Relaxed structures from a DFT study of Ru2Al3 (I4/mmm); Os2Al3-type structure, in shear on (010) along [100]

They can include metastable forms, forms that only their symmetry keeps from distorting, and reference structures, such as a clean host or a free molecule. Many lattices were held, and may come from another functional.

The crystal (Ru2Al3), relaxed in r2SCAN with its shear strain held at 1.4% and its other strains free:
{"group": "Fmmm", "cell": {"a": 4.319, "b": 4.38, "c": 14.267}, "sites": [["Al", "4a", 0, 0, 0], ["Al", "8i", 0, 0, 0.194], ["Ru", "8i", 0, 0, 0.3941]]}

The crystal (Ru2Al3), relaxed in r2SCAN with its shear strain held at 3.5% and its other strains free:
{"group": "C2/m", "cell": {"a": 4.275, "b": 14.274, "c": 3.075, "beta": 133.95}, "sites": [["Al", "2a", 0, 0, 0], ["Al", "4g", 0, 0.194, 0], ["Ru", "4g", 0, 0.3941, 0]]}

The crystal (Ru2Al3), relaxed in r2SCAN with its shear strain held at 7% and its other strains free:
{"group": "C2/m", "cell": {"a": 4.204, "b": 14.301, "c": 3.073, "beta": 132.82}, "sites": [["Al", "2a", 0, 0, 0], ["Al", "4g", 0, 0.1941, 0], ["Ru", "4g", 0, 0.3943, 0]]}

The crystal (Ru2Al3), relaxed in r2SCAN with its shear strain held at 10.5% and its other strains free:
{"group": "C2/m", "cell": {"a": 4.137, "b": 14.347, "c": 3.069, "beta": 131.59}, "sites": [["Al", "2a", 0, 0, 0], ["Al", "4g", 0, 0.1941, 0], ["Ru", "4g", 0, 0.3945, 0]]}

The crystal (Ru2Al3), relaxed in r2SCAN with its shear strain held at 14% and its other strains free:
{"group": "C2/m", "cell": {"a": 4.074, "b": 14.411, "c": 3.065, "beta": 130.28}, "sites": [["Al", "2a", 0, 0, 0], ["Al", "4g", 0, 0.1943, 0], ["Ru", "4g", 0, 0.3948, 0]]}

The crystal (Ru2Al3), relaxed in r2SCAN with its shear strain held at 17.5% and its other strains free:
{"group": "C2/m", "cell": {"a": 4.015, "b": 14.491, "c": 3.06, "beta": 128.9}, "sites": [["Al", "2a", 0, 0, 0], ["Al", "4g", 0, 0.1944, 0], ["Ru", "4g", 0, 0.3951, 0]]}

The crystal (Ru2Al3), relaxed in r2SCAN with its shear strain held at 21% and its other strains free:
{"group": "C2/m", "cell": {"a": 3.961, "b": 14.577, "c": 3.053, "beta": 127.43}, "sites": [["Al", "2a", 0, 0, 0], ["Al", "4g", 0, 0.1946, 0], ["Ru", "4g", 0, 0.3954, 0]]}

The crystal (Ru2Al3), relaxed in r2SCAN with its shear strain held at 24.5% and its other strains free:
{"group": "C2/m", "cell": {"a": 3.917, "b": 14.645, "c": 3.044, "beta": 125.79}, "sites": [["Al", "2a", 0, 0, 0], ["Al", "4g", 0, 0.1947, 0], ["Ru", "4g", 0, 0.3955, 0]]}

The crystal (Ru2Al3), relaxed in r2SCAN with its shear strain held at 28% and its other strains free:
{"group": "C2/m", "cell": {"a": 3.883, "b": 14.693, "c": 3.034, "beta": 124.03}, "sites": [["Al", "2a", 0, 0, 0], ["Al", "4g", 0, 0.1949, 0], ["Ru", "4g", 0, 0.3955, 0]]}

The crystal (Ru2Al3), relaxed in r2SCAN with its shear strain held at 31.5% and its other strains free:
{"group": "C2/m", "cell": {"a": 3.862, "b": 14.72, "c": 3.022, "beta": 122.12}, "sites": [["Al", "2a", 0, 0, 0], ["Al", "4g", 0, 0.1952, 0], ["Ru", "4g", 0, 0.3954, 0]]}

The crystal (Ru2Al3), relaxed in r2SCAN with its shear strain held at 35% and its other strains free:
{"group": "C2/m", "cell": {"a": 4.135, "b": 13.817, "c": 2.837, "beta": 115.2}, "sites": [["Al", "2a", 0, 0, 0], ["Al", "4g", 0, 0.1965, 0], ["Ru", "4g", 0, 0.3961, 0]]}

The crystal (Ru2Al3), relaxed in r2SCAN with its shear strain held at 33.25% and its other strains free:
{"group": "C2/m", "cell": {"a": 3.864, "b": 14.683, "c": 3.012, "beta": 120.99}, "sites": [["Al", "2a", 0, 0, 0], ["Al", "4g", 0, 0.1954, 0], ["Ru", "4g", 0, 0.3954, 0]]}

The crystal (Ru2Al3), relaxed in r2SCAN with its shear strain held at 34.12% and its other strains free:
{"group": "C2/m", "cell": {"a": 3.875, "b": 14.632, "c": 3.003, "beta": 120.28}, "sites": [["Al", "2a", 0, 0, 0], ["Al", "4g", 0, 0.1955, 0], ["Ru", "4g", 0, 0.3954, 0]]}

The crystal (Ru2Al3), relaxed in r2SCAN with its shear strain held at 32.44% and its other strains free:
{"group": "C2/m", "cell": {"a": 3.866, "b": 14.682, "c": 3.015, "beta": 121.46}, "sites": [["Al", "2a", 0, 0, 0], ["Al", "4g", 0, 0.1953, 0], ["Ru", "4g", 0, 0.3954, 0]]}

The crystal (Ru2Al3), relaxed in PBEsol with its shear strain held at 1.4% and its other strains free:
{"group": "Fmmm", "cell": {"a": 4.318, "b": 4.379, "c": 14.254}, "sites": [["Al", "4b", 0, 0, 0.5], ["Al", "8i", 0, 0, 0.3062], ["Ru", "8i", 0, 0, 0.1057]]}

The crystal (Ru2Al3), relaxed in PBEsol with its shear strain held at 3.5% and its other strains free:
{"group": "C2/m", "cell": {"a": 4.274, "b": 14.261, "c": 3.074, "beta": 133.95}, "sites": [["Al", "2a", 0, 0, 0], ["Al", "4g", 0, 0.1938, 0], ["Ru", "4g", 0, 0.3944, 0]]}

The crystal (Ru2Al3), relaxed in PBEsol with its shear strain held at 7% and its other strains free:
{"group": "C2/m", "cell": {"a": 4.203, "b": 14.29, "c": 3.071, "beta": 132.81}, "sites": [["Al", "2a", 0, 0, 0], ["Al", "4g", 0, 0.1938, 0], ["Ru", "4g", 0, 0.3945, 0]]}

The crystal (Ru2Al3), relaxed in PBEsol with its shear strain held at 10.5% and its other strains free:
{"group": "C2/m", "cell": {"a": 4.136, "b": 14.337, "c": 3.068, "beta": 131.59}, "sites": [["Al", "2a", 0, 0, 0], ["Al", "4g", 0, 0.1939, 0], ["Ru", "4g", 0, 0.3948, 0]]}

The crystal (Ru2Al3), relaxed in PBEsol with its shear strain held at 14% and its other strains free:
{"group": "C2/m", "cell": {"a": 4.073, "b": 14.405, "c": 3.063, "beta": 130.27}, "sites": [["Al", "2a", 0, 0, 0], ["Al", "4g", 0, 0.1941, 0], ["Ru", "4g", 0, 0.3951, 0]]}

The crystal (Ru2Al3), relaxed in PBEsol with its shear strain held at 17.5% and its other strains free:
{"group": "C2/m", "cell": {"a": 4.014, "b": 14.489, "c": 3.057, "beta": 128.87}, "sites": [["Al", "2a", 0, 0, 0], ["Al", "4g", 0, 0.1943, 0], ["Ru", "4g", 0, 0.3954, 0]]}

The crystal (Ru2Al3), relaxed in PBEsol with its shear strain held at 21% and its other strains free:
{"group": "C2/m", "cell": {"a": 3.962, "b": 14.566, "c": 3.047, "beta": 127.31}, "sites": [["Al", "2a", 0, 0, 0], ["Al", "4g", 0, 0.1944, 0], ["Ru", "4g", 0, 0.3957, 0]]}

The crystal (Ru2Al3), relaxed in PBEsol with its shear strain held at 24.5% and its other strains free:
{"group": "C2/m", "cell": {"a": 3.918, "b": 14.645, "c": 3.035, "beta": 125.63}, "sites": [["Al", "2a", 0, 0, 0], ["Al", "4g", 0, 0.1946, 0], ["Ru", "4g", 0, 0.3959, 0]]}

The crystal (Ru2Al3), relaxed in PBEsol with its shear strain held at 28% and its other strains free:
{"group": "C2/m", "cell": {"a": 3.886, "b": 14.692, "c": 3.022, "beta": 123.79}, "sites": [["Al", "2a", 0, 0, 0], ["Al", "4g", 0, 0.1947, 0], ["Ru", "4g", 0, 0.3959, 0]]}

The crystal (Ru2Al3), relaxed in PBEsol with its shear strain held at 31.5% and its other strains free:
{"group": "C2/m", "cell": {"a": 3.893, "b": 14.601, "c": 2.993, "beta": 121.33}, "sites": [["Al", "2a", 0, 0, 0], ["Al", "4g", 0, 0.1951, 0], ["Ru", "4g", 0, 0.3959, 0]]}

The crystal (Ru2Al3), relaxed in PBEsol with its shear strain held at 35% and its other strains free:
{"group": "C2/m", "cell": {"a": 4.174, "b": 13.698, "c": 2.809, "beta": 114.53}, "sites": [["Al", "2a", 0, 0, 0], ["Al", "4g", 0, 0.1966, 0], ["Ru", "4g", 0, 0.397, 0]]}

The crystal (Ru2Al3), relaxed in PBEsol with its shear strain held at 29.75% and its other strains free:
{"group": "C2/m", "cell": {"a": 3.885, "b": 14.658, "c": 3.01, "beta": 122.64}, "sites": [["Al", "2a", 0, 0, 0], ["Al", "4g", 0, 0.195, 0], ["Ru", "4g", 0, 0.3959, 0]]}

The crystal (Ru2Al3), relaxed in RPBE with its shear strain held at 1.4% and its other strains free:
{"group": "Fmmm", "cell": {"a": 4.38, "b": 4.442, "c": 14.44}, "sites": [["Al", "4b", 0, 0, 0.5], ["Al", "8i", 0, 0, 0.306], ["Ru", "8i", 0, 0, 0.1061]]}

The crystal (Ru2Al3), relaxed in RPBE with its shear strain held at 3.5% and its other strains free:
{"group": "C2/m", "cell": {"a": 4.335, "b": 14.448, "c": 3.118, "beta": 133.95}, "sites": [["Al", "2a", 0, 0, 0], ["Al", "4g", 0, 0.194, 0], ["Ru", "4g", 0, 0.394, 0]]}

The crystal (Ru2Al3), relaxed in RPBE with its shear strain held at 7% and its other strains free:
{"group": "C2/m", "cell": {"a": 4.264, "b": 14.476, "c": 3.116, "beta": 132.82}, "sites": [["Al", "2a", 0, 0, 0], ["Al", "4g", 0, 0.194, 0], ["Ru", "4g", 0, 0.3941, 0]]}

The crystal (Ru2Al3), relaxed in RPBE with its shear strain held at 10.5% and its other strains free:
{"group": "C2/m", "cell": {"a": 4.196, "b": 14.524, "c": 3.113, "beta": 131.6}, "sites": [["Al", "2a", 0, 0, 0], ["Al", "4g", 0, 0.1941, 0], ["Ru", "4g", 0, 0.3944, 0]]}

The crystal (Ru2Al3), relaxed in RPBE with its shear strain held at 14% and its other strains free:
{"group": "C2/m", "cell": {"a": 4.133, "b": 14.589, "c": 3.11, "beta": 130.3}, "sites": [["Al", "2a", 0, 0, 0], ["Al", "4g", 0, 0.1943, 0], ["Ru", "4g", 0, 0.3948, 0]]}

The crystal (Ru2Al3), relaxed in RPBE with its shear strain held at 17.5% and its other strains free:
{"group": "C2/m", "cell": {"a": 4.074, "b": 14.669, "c": 3.105, "beta": 128.91}, "sites": [["Al", "2a", 0, 0, 0], ["Al", "4g", 0, 0.1946, 0], ["Ru", "4g", 0, 0.395, 0]]}

The crystal (Ru2Al3), relaxed in RPBE with its shear strain held at 21% and its other strains free:
{"group": "C2/m", "cell": {"a": 4.023, "b": 14.742, "c": 3.097, "beta": 127.37}, "sites": [["Al", "2a", 0, 0, 0], ["Al", "4g", 0, 0.1947, 0], ["Ru", "4g", 0, 0.3952, 0]]}

The crystal (Ru2Al3), relaxed in RPBE with its shear strain held at 24.5% and its other strains free:
{"group": "C2/m", "cell": {"a": 3.98, "b": 14.813, "c": 3.087, "beta": 125.71}, "sites": [["Al", "2a", 0, 0, 0], ["Al", "4g", 0, 0.1949, 0], ["Ru", "4g", 0, 0.3954, 0]]}

The crystal (Ru2Al3), relaxed in RPBE with its shear strain held at 28% and its other strains free:
{"group": "C2/m", "cell": {"a": 3.948, "b": 14.861, "c": 3.076, "beta": 123.91}, "sites": [["Al", "2a", 0, 0, 0], ["Al", "4g", 0, 0.195, 0], ["Ru", "4g", 0, 0.3954, 0]]}

The crystal (Ru2Al3), relaxed in RPBE with its shear strain held at 35% and its other strains free:
{"group": "C2/m", "cell": {"a": 4.211, "b": 13.947, "c": 2.871, "beta": 115.0}, "sites": [["Al", "2a", 0, 0, 0], ["Al", "4g", 0, 0.1969, 0], ["Ru", "4g", 0, 0.3961, 0]]}

The crystal (Ru2Al3), relaxed in RPBE with its shear strain held at 33.25% and its other strains free:
{"group": "C2/m", "cell": {"a": 4.177, "b": 14.053, "c": 2.895, "beta": 116.4}, "sites": [["Al", "2a", 0, 0, 0], ["Al", "4g", 0, 0.1966, 0], ["Ru", "4g", 0, 0.3957, 0]]}

The crystal (Ru2Al3), relaxed in RPBE with its shear strain held at 32.37% and its other strains free:
{"group": "C2/m", "cell": {"a": 3.96, "b": 14.739, "c": 3.043, "beta": 120.9}, "sites": [["Al", "2a", 0, 0, 0], ["Al", "4g", 0, 0.1957, 0], ["Ru", "4g", 0, 0.3953, 0]]}

The crystal (Ru2Al3), relaxed in RPBE with its shear strain held at 30.27% and its other strains free:
{"group": "C2/m", "cell": {"a": 3.947, "b": 14.819, "c": 3.062, "beta": 122.46}, "sites": [["Al", "2a", 0, 0, 0], ["Al", "4g", 0, 0.1954, 0], ["Ru", "4g", 0, 0.3954, 0]]}

The crystal (Ru2Al3), relaxed in RPBE with its shear strain held at 31.5% and its other strains free:
{"group": "C2/m", "cell": {"a": 3.947, "b": 14.797, "c": 3.054, "beta": 121.66}, "sites": [["Al", "2a", 0, 0, 0], ["Al", "4g", 0, 0.1955, 0], ["Ru", "4g", 0, 0.3954, 0]]}
